F-43m CdSe(110) on P42/mnm TiO2(110) by r2SCAN+rVV10 => interface separation energy 0.284 J/m2, shortest interatomic distance across the interface 2.47 Å, interface dipole 0.424 eV
monoclinic strontium germanate (10-1) on a rhombohedral aluminum fluoride (01-12) substrate by r2SCAN+rVV10 => interface separation energy 1.10 J/m2, shortest interatomic distance across the interface 1.78 Å, interface dipole -1.71 eV
rhombohedral sodium azide (11-20)/tetragonal copper gallium sulfide (101) interface by r2SCAN+rVV10 with HSE06 band edges => valence band discontinuity ΔEv (positive if higher in the film) -1.62 eV, conduction band discontinuity ΔEc (positive if higher in the film) 1.43 eV
cubic silver (100) deposited on orthorhombic platinum dioxide (110) by r2SCAN+rVV10 with HSE06 band edges (remark: this method failed a lab check: a barrier's change between two metals on one substrate) => Schottky barrier Φn 1.04 eV, Schottky barrier Φp 1.07 eV
1L-antimony telluride/1L-ZrSeS by HSE06 with r2SCAN's spin-orbit shift => computed Eg(bottom layer) 1.38 eV, computed Eg(top layer) 0.718 eV
cubic lithium (111) deposited on orthorhombic RuGa2 (010) by r2SCAN+rVV10 with HSE06 band edges (remark: this method failed a lab check: a barrier's change between two metals on one substrate) => Schottky barrier Φn 0.907 eV, Schottky barrier Φp -0.318 eV
Fd-3m YNi2(111) on Fm-3m Au(111) by r2SCAN+rVV10 => interface separation energy 3.36 J/m2, shortest interatomic distance across the interface 2.58 Å, contact potential -2.58 eV
cubic niobium nitride (100) deposited on hexagonal CaTa4O11 (10-12) by r2SCAN+rVV10 with HSE06 band edges (remark: this method failed a lab check: a barrier's change between two metals on one substrate) => Schottky barrier Φn 1.05 eV, Schottky barrier Φp 3.90 eV
trigonal CaMg2As2 (0001)/cubic zirconia (111) interface by r2SCAN+rVV10 with HSE06 band edges => valence band discontinuity ΔEv (positive if higher in the film) 4.59 eV, conduction band discontinuity ΔEc (positive if higher in the film) 1.44 eV
Pd3Pt electrode on zirconia by r2SCAN with HSE06 band edges (remark: a learned potential made the glass; doubtful) => Schottky barrier Φp 2.95 eV
F-43m BeTe(100) on P63/mmc CuAlO2(10-10) by r2SCAN+rVV10 with HSE06 band edges => valence band discontinuity ΔEv (positive if higher in the film) 2.05 eV, conduction band discontinuity ΔEc (positive if higher in the film) 0.933 eV
rhombohedral antimony telluride (0001) on a cubic silicon (100) substrate, fit 4 by r2SCAN+rVV10 => interface separation energy 0.747 J/m2, shortest interatomic distance across the interface 2.61 Å, interface dipole -0.145 eV
rhombohedral tellurium trioxide (01-12) on a monoclinic ditellurium pentoxide (001) substrate by r2SCAN+rVV10 => interface separation energy 2.28 J/m2, shortest interatomic distance across the interface 1.94 Å, interface dipole 2.07 eV
hexagonal Ti2AlC (0001) on a titanium disilicide (001) (Fddd) substrate by r2SCAN+rVV10 => interface separation energy 4.30 J/m2, shortest interatomic distance across the interface 2.50 Å, contact potential 1.05 eV
hexagonal gallium nitride (10-10) on a hafnium oxide (001) (Pbca) substrate, fit 2 by r2SCAN+rVV10 => interface separation energy 1.71 J/m2, shortest interatomic distance across the interface 1.90 Å, interface dipole -0.326 eV
trigonal hafnium diselenide (0001)/cubic cesium hexachloroplumbate(IV) (111) interface by r2SCAN+rVV10 with HSE06 band edges => valence band discontinuity ΔEv (positive if higher in the film) 2.08 eV, conduction band discontinuity ΔEc (positive if higher in the film) 0.659 eV